Calculated properties

the reaction RuCl4* + AlH3* → AlH3Cl* + RuCl3* on Ru(0001) was studied in harmonic transition-state theory on rev-vdW-DF2 (remark: this method missed its lab check on barriers; the saddle is only one stage's, and another may be higher; DFT didn't follow the whole path), where its lg(kf/s⁻¹) at 200 °C, site-normalised, unit coverages equals 8.3, its lg(kf/s⁻¹) at 300 °C, site-normalised, unit coverages equals 9.1, its lg(kf/s⁻¹) at 400 °C, site-normalised, unit coverages equals 9.6 and its log10 of the reverse rate coefficient in s⁻¹ per surface site at 300 °C, for unit coverages of the reacting species equals 4.2.